Computed values

1. orthorhombic ordered Zr0.5Ti0.5Si [Pmmm], pressurized to 4 GPa: DFT (r2SCAN) a-axis length 3.773 Å, b lattice parameter 3.860 Å, lattice constant c 4.318 Å, ρ 5.156 g cm⁻³, ⟨d_NN⟩ 2.699 Å, minimum first-shell coordination distance d_min of Ti 2.699 Å